Calculated properties

Within GGA-PBEsol, fresnoite (Ba₂TiSi₂O₈) is found to have an e_33,max of 1.47 C/m2, a g_33,max of 190.8 mV m/N, a piezoelectric d coefficient for hydrostatic loading of 6.3 pC/N, a largest squared coupling factor of the longitudinal thickness mode of 13.0 %, a minimum principal strain per unit electric field along the polar axis of -0.9 pC/N and a maximum thickness-shear electromechanical coupling coefficient k² of 48.8 %.

Within r²SCAN, rhombohedral Sc₂Zr₅O₁₃ (R3) is found to have an e_33,max of 1.95 C/m2, a piezoelectric charge coefficient d_33 along the direction of its maximum of 9.8 pC/N, a g_33,max of 26.0 mV m/N, a highest piezoelectric charge constant in shear of 10.3 pC/N, a piezoelectric d coefficient for hydrostatic loading of 4.4 pC/N and a largest squared coupling factor of the longitudinal thickness mode of 3.6 %.

Within GGA-PBEsol, rhombohedral Li₂ZrWO₆ (R3) is found to have an e_33,max of 3.07 C/m2, a piezoelectric charge coefficient d_33 along the direction of its maximum of 17.1 pC/N, a g_33,max of 39.9 mV m/N, a highest piezoelectric charge constant in shear of 34.0 pC/N, a piezoelectric d coefficient for hydrostatic loading of 3.0 pC/N and a largest squared coupling factor of the longitudinal thickness mode of 10.9 %.

Within r2SCAN+U, βII-Li₂FeSiO₄ is found to have an e_33,max of 1.11 C/m2, a piezoelectric charge coefficient d_33 along the direction of its maximum of 11.1 pC/N, a highest piezoelectric charge constant in shear of 14.2 pC/N, a piezoelectric d coefficient for hydrostatic loading of 2.3 pC/N, a minimum principal strain per unit electric field along the polar axis of -4.9 pC/N and a maximum effective transverse piezoelectric coefficient e31,f of 1.07 C/m2.

rhombohedral Zn₃MnFe₈O₁₆ (R3m) was studied in r2SCAN+U, where its e_33,max equals 0.08 C/m2, its piezoelectric charge coefficient d_33 along the direction of its maximum equals 0.4 pC/N, its highest piezoelectric charge constant in shear equals 0.6 pC/N, its piezoelectric d coefficient for hydrostatic loading equals 0.1 pC/N, its minimum principal strain per unit electric field along the polar axis equals -0.2 pC/N and its maximum effective transverse piezoelectric coefficient e31,f equals 0.05 C/m2.

orthorhombic Ti₃GeO₈ (Amm2) was studied in r²SCAN, where its e_33,max equals 6.48 C/m2, its piezoelectric charge coefficient d_33 along the direction of its maximum equals 16.4 pC/N, its g_33,max equals 23.8 mV m/N, its highest piezoelectric charge constant in shear equals 18.9 pC/N, its piezoelectric d coefficient for hydrostatic loading equals 12.6 pC/N and its largest squared coupling factor of the longitudinal thickness mode equals 16.9 %.

Within GGA-PBEsol, sphalerite ZnTe is found to have an e_33,max of 0.10 C/m2, a piezoelectric charge coefficient d_33 along the direction of its maximum of 1.51 pC/N, a g_33,max of 14.8 mV m/N, a highest piezoelectric charge constant in shear of 2.6 pC/N, a piezoelectric d coefficient for hydrostatic loading of 0.0 pC/N and a largest squared coupling factor of the longitudinal thickness mode of 0.1 %.

Within r²SCAN, orthorhombic ZnAl₂GeN₄ (Pmn2₁) is found to have an e_33,max of 0.94 C/m2, a piezoelectric charge coefficient d_33 along the direction of its maximum of 3.1 pC/N, a g_33,max of 35.0 mV m/N, a highest piezoelectric charge constant in shear of 4.3 pC/N, a piezoelectric d coefficient for hydrostatic loading of 0.0 pC/N and a largest squared coupling factor of the longitudinal thickness mode of 2.5 %.

Within r2SCAN+rVV10, AgMgGaSe3 (I-42d) is found to have an e_33,max of 0.20 C/m2, a piezoelectric charge coefficient d_33 along the direction of its maximum of 4.2 pC/N, a g_33,max of 54.2 mV m/N, a highest piezoelectric charge constant in shear of 8.8 pC/N, a piezoelectric d coefficient for hydrostatic loading of 0.0 pC/N and a largest squared coupling factor of the longitudinal thickness mode of 0.6 %.

orthorhombic In₂AlN₃ (Cmc2₁) was studied in GGA-PBEsol, where its e_33,max equals 1.36 C/m2, its piezoelectric charge coefficient d_33 along the direction of its maximum equals 7.6 pC/N, its g_33,max equals 59.2 mV m/N, its highest piezoelectric charge constant in shear equals 10.0 pC/N, its piezoelectric d coefficient for hydrostatic loading equals 0.6 pC/N and its largest squared coupling factor of the longitudinal thickness mode equals 5.7 %.

orthorhombic Ag₂O₃ (Fdd2) was studied in r²SCAN, where its e_33,max equals 0.32 C/m2, its piezoelectric charge coefficient d_33 along the direction of its maximum equals 3.8 pC/N, its g_33,max equals 30.6 mV m/N, its highest piezoelectric charge constant in shear equals 8.5 pC/N, its piezoelectric d coefficient for hydrostatic loading equals 1.2 pC/N and its largest squared coupling factor of the longitudinal thickness mode equals 0.7 %.